a-SiO2 slab with 4.1 surface OH per nm², tricarbonyl(trimethylenemethane)ruthenium adsorbed on a full inhibitor layer of trimethoxy(phenyl)silane (bound by SiPh(OMe)3 + H* → SiC8H11O2* + CH4O; 2.1 per nm²), lateral cell area: 1.45 nm²
functional: transition-state theory on HSE06-D3(BJ)//r2SCAN+rVV10
remark: not checked against measurements; one patch of a glass that a learned potential made; the slab has a lower form; with estimated vibrations
Arrhenius activation energy of molecular desorption (250 °C): 0.58 eV
log10 of the rate constant of molecular desorption in s⁻¹ (150 °C): 10.7
log10 of the rate constant of molecular desorption in s⁻¹ (250 °C): 12.0
log10 of the rate constant of molecular desorption in s⁻¹ (350 °C): 12.9